Calculated properties

According to PBEsol, neutral Ni on the Cu site (next to 4 Ag, 4 Cu and 4 Sn) in Sn2NiCu3Ag2 (Pmm2, orthorhombic) (32-atom cell, from the pure elements) has a formation energy of -0.16 eV.
At the WC level, a neutral Sn interstitial in SnTl2MgTe4 (I-42m, tetragonal) (32-atom cell, from the pure elements) (remark: doubtful: it includes the strain energy of another functional's geometry) shows a formation energy of 1.16 eV.